compound	functional	Y-C distance to the leaving ligand in the reactant [Å]	total Wiberg-Mayer bond order to the leaving ligand	relaxed force constant of the bond that breaks [N/m]	Bader charge on the leaving ligand in the reactant [e]	electronic dissociation energy to unrelaxed fragments [kJ/mol]
the gas-phase reaction YCp2(tBu) → YCp2 + tBu	PBE0-D3(BJ)	2.396	0.64	134	-0.64	275
gas-phase reaction Y(iBu)Cl2 → YCl2 + iBu	PBE0-D3(BJ)	2.286	0.77	168	-0.57	319